DFT results

SiO₂-on-silicon system with (111) substrate orientation, Si atom (bonded to 4 O at 1.61 to 1.63 Å; 3.4 Å from the defect's centre; 1.7 Å into the amorphous SiO2 from the interface) at interstitial H (charge -1; 2.4 Å into the amorphous SiO2 from the interface) in a stack; PBEsol ΔSCF on HSE06 geometries (remark: atoms' shifts narrowly missed their lab check; one small model of the interface; a bond of the stack has broken; the frozen core made Si's shifts 12% too large in test molecules); Si 2p core-level shift relative to the same atom in the defect-free structure -0.27 eV; Si 2p initial-state shift referenced to the same atom without the defect -0.27 eV; screening part of the defect-induced Si 2p core-level shift (same atom, with vs. without the defect) 0.00 eV
SiO₂ film on the GaN(11̄00) substrate, Si atom (bonded to 1 H at 1.44 Å and 3 O at 1.58 to 1.63 Å; bonded to the added H; 1.9 Å into the amorphous SiO2 from the interface) at an N vacancy with added 2 H (charge +1; 0.3 Å into the amorphous SiO2 from the interface) in a stack; HSE06 ΔSCF (remark: atoms' shifts narrowly missed their lab check; one small model of the interface; atoms move off their sites; a lower structure may be missing; the frozen core made Si's shifts 12% too large in test molecules); Si 2p core-level shift relative to the same atom in the defect-free structure 0.43 eV
β-Si3N4 (P63/m), Mg on Si's site next to Si on N's site, charge +3, on the N site with 3 Si at 1.73 to 1.74 Å, atom: Si with 3 N at 1.71 to 1.76 Å, 1.7 Å from the defect; PBEsol ΔSCF on r2SCAN geometries (remark: such values missed their lab check; the frozen core may make Si's shifts 10 to 20% too large); Si 2p XPS chemical shift relative to the defect-free host 0.98 eV